First-principles data

rev-vdW-DF2 predicts that the band of the skeletal bend at N bonded to two C, Ru and Ti (the lower in wavenumber of 2 such; one mode per cell) at the reacting site after the step Ti(NMe2)4 → Ti(NMe2)3* + NMe2* on Ru(0001), with a quarter layer of O in hcp hollows (2×2) (1.0 nm² cell) (remark: not checked against measurements; the product may have lower forms) has an infrared intensity (per cell, field normal to the surface) of 1.9 km/mol.
r2SCAN+rVV10 predicts that the band of the Si-O stretch of OH bonded to Hf and Si (one mode per cell) at the reacting site before the step O-H* + O-HfBr3* → (O)2HfBr2* + HBr (earlier: HfBr4 binds at O-H and loses Br as HBr) on amorphous SiO2 with a surface OH density of 4.1 nm⁻² (slab model with a cell area of 1.5 nm²) (remark: not checked against measurements; one small patch, and a learned potential made the glass) has an infrared intensity (per cell, field normal to the surface) of 14 km/mol.
DFT (PBEsol) gives the band of the Mo-O stretch of O bonded to Ga and Mo (one mode per cell) at the reacting site after the step MoO2Cl2 → MoO2Cl* + Cl* on bare GaN(10-10) (1.0 nm² cell) (remark: not checked against measurements; the product may have lower forms) an infrared intensity (per cell, field normal to the surface) of 1.4 km/mol.
r2SCAN+rVV10 gives the band of the antisymmetric La-O stretch of OH bonded to three La (mixed with the bend of OH bonded to three La; 2 modes per cell) at the reacting site after the step O-H* + MoO2Cl2 → O-MoO2Cl* + HCl on La2O3(0001) (hexagonal, hydroxylated, 10.0 OH/nm²) (slab model with a cell area of 1.2 nm²) (remark: not checked against measurements; one of several forms of this termination; the product may have lower forms; less sure, as it couples to atoms that were held) an infrared intensity (per cell, field normal to the surface) of 4.9 km/mol.
r2SCAN+rVV10 predicts that the band of the O-H stretch of OH bonded to Hf and Mo (one mode per cell) at the reacting site after the step O-H* + MoO2Cl2 → O-MoO2Cl* + HCl on amorphous HfO2 with a surface OH density of 6.7 nm⁻² (slab model with a cell area of 1.2 nm²) (remark: not checked against measurements; one small patch, and a learned potential made the glass; the product may have lower forms) has an infrared intensity (per cell, field normal to the surface) of 4.8 km/mol.
DFT (PBEsol) predicts that the band of the In-O stretch of OH bonded to Hf and In (one mode per cell) at the reacting site after the step O-HfCl3* + H2O → O-HfCl2(OH)* + HCl (earlier: HfCl4 binds at O-H and loses Cl as HCl) on amorphous InGaZnO4 with 6.9 OH per nm² (1.2 nm² cell) (remark: not checked against measurements; one small patch, and a learned potential made the glass; other bonds also changed, which the equation doesn't show; the product may have lower forms; rough, from few k-points) has an infrared intensity (per cell, summed over both in-plane directions) of 200 km/mol.
DFT (PBEsol) predicts that the band of the Al-O stretch of O bonded to two Al and Hf (mixed with the Al-O stretch of O bonded to three Al and Hf; one mode per cell) at the reacting site before the step HfCl3* → HfCl2* + Cl* (earlier: HfCl4 dissociates at its bond to Cl) on bare α-Al2O3(0001) (1.4 nm² cell) (remark: not checked against measurements; other bonds also changed, which the equation doesn't show; less sure, as it couples to atoms that were held) has an infrared intensity (per cell, field normal to the surface) of 51 km/mol.
rev-vdW-DF2 gives the band of the Ru-C stretch of C bonded to O, Ru and two W (the lower in wavenumber of 2 such; one mode per cell) at the reacting site after the step Ru(dmbd)(CO)3 → Ru(dmbd)(CO)2* + CO* (dmbd = 2,3-dimethylbutadiene) on bare W(110) (1.1 nm² cell) (remark: not checked against measurements; the product may have lower forms) an infrared intensity (per cell, field normal to the surface) of 0.7 km/mol.